Simulation summary

Within r2SCAN+D3(BJ), Ga3InSTe3 (P3m1, trigonal) (-1% biaxial strain in the (0001) plane) (remark: without LO-TO splitting) is found to have a highest zone-center phonon of 294 cm⁻¹.